When a Fe$_{Nb}$ center in a sheet of NbTe$_2$ (substituted fraction x = 1/12) is calculated with HSE06 hybrid DFT (remark: doubtful: it includes the strain energy of another functional's geometry), the substitution energy is 0.32 eV.

When CaMnF$_6$(100) (C2/m) (d$_{slab}$ = 11.7 Å) is calculated with DFT (PBEsol), the VBM depth below vacuum is 7.99 eV.

We ran r2SCAN+SOC on CaIrSn (P-62m) and found that its mean atomic volume is 21.4 Å^3/atom.

When a P$_{Bi}$ center in Bi$_2$Se$_3$O$_{10}$ (C2/c) (substituted fraction x = 1/4) is calculated with HSE06 hybrid DFT, the unit cell dimension a is 17.18 angstrom, the lattice parameter b is 7.546 angstrom, the lattice parameter c is 8.312 angstrom and the ΔV$_{atom}$/V$_{atom}$ is 3.370 %.